Computed values

When NaLi2LaBr6 [R3, rhombohedral] is calculated with r2SCAN+rVV10, the absolute value of eQV_zz/h at the lanthanum nucleus is 18.3 MHz and the highest ν_NQR(La) is 3.91 MHz.
When CrPt4CuGa2 [P4/mmm, tetragonal] is calculated with DFT (r2SCAN), the electronic density of states at the Fermi level N(E_F) is 0.43 per eV per atom.
We ran DFT (r2SCAN) on Hf3Ru3Ge2Si [P-62m] and found that its optical dielectric constant (real part, 633 nm) is 14 and its absorptive part ε_2 of the complex permittivity for 633 nm light is 22.
We ran DFT (r2SCAN) on Sc3Mo3Ru10B4 [Amm2, orthorhombic] and found that its average partial charge on scandium by Bader partitioning is 1.60 e, its average partial charge on molybdenum by Bader partitioning is 0.77 e, its average partial charge on ruthenium by Bader partitioning is -0.59 e and its average partial charge on boron by Bader partitioning is -0.31 e.
We ran r2SCAN+U on Ra2CuTeO6 [C2/m, monoclinic] and found that its V_zz at the Cu nucleus is -18.4 ×10²¹ V/m², its EFG asymmetry (Cu) is 0.02, its absolute value of eQV_zz/h at the copper nucleus is 97.7 MHz and its highest ν_NQR(Cu) is 48.8 MHz.
We ran r2SCAN+U on NaNiScF6 [P-31c] and found that its calculated band gap is 5.49 eV.
When TlBiGeS3 [P21/m] is calculated with r2SCAN+rVV10, the energy above the convex hull is 75 meV/atom, the cohesive energy (E_coh) is 3.40 eV atom⁻¹, the D_calc is 6.20 g/cm3 and the formation enthalpy with spin-orbit coupling is -0.291 eV atom⁻¹.
When LaNiP2 [I-4m2, tetragonal] is calculated with DFT (r2SCAN), the interband contribution to ε_2 at 3 eV is 10 and the interband contribution to ε_2 at 5 eV is 7.9.
When Sr2PtZn [P2_1/m, monoclinic] is calculated with DFT (r2SCAN), the calculated band gap in the presence of spin-orbit coupling is 0.00 eV.
When LiAc3Mn2O9 [P-3m1, trigonal] is calculated with r2SCAN+U, the energy above the convex hull is 0.0 meV/atom, the D_calc is 8.74 g/cm3 and the formation enthalpy with spin-orbit coupling is -3.018 eV atom⁻¹.
When LaIr2Al5 [Immm, orthorhombic] is calculated with DFT (r2SCAN), the optical dielectric constant (real part, 633 nm) is -4.1 and the absorptive part ε_2 of the complex permittivity for 633 nm light is 15.
We ran DFT (r2SCAN) on Y6Ge3SeS2 [C2/m, monoclinic] and found that its ⟨V_Bader⟩(Y) is 15.9 Å^3, its ⟨V_Bader⟩(Ge) is 33.9 Å^3, its ⟨V_Bader⟩(Se) is 32.4 Å^3 and its ⟨V_Bader⟩(S) is 29.9 Å^3.